Within MACE-MPA-0 (machine-learned potential), TaRuCoGa [P-43m] is found to have a shear modulus (Hill average) of 94.76 GPa, a Young's modulus (Hill average) of 253.3 GPa, a highest zone-centre vibration of the computed cell of 255.7 cm⁻¹, an energy relative to the F-43m order of -24.95 meV/atom, a Poisson's ratio (Hill average) of 0.336 and a longitudinal speed of sound in a polycrystal of 5.620 km/s. Ni2Al3 [I4/mmm] was studied in rMS-RPBEl, where its density of states within about 0.2 eV of the Fermi level equals 0.265 states/eV per atom. Within DFT-LDA, Al5P3As2 [C2] is found to have a volume of 21 Å³/atom. Ni3In [Pm-3m] (+5.4% [110]/[001] shear strain) was studied in TPSS, where its density of states within about 0.2 eV of the Fermi level equals 0.881 states/eV per atom, its mean Fermi velocity equals 2.568 10⁵ m/s, its spin polarisation near the Fermi level equals -57.65 %, its largest spin moment on one atom equals 0.277 μB, its energy relative to the unstrained cell equals 12.82 meV/atom and its shear stress equals 6.021 GPa.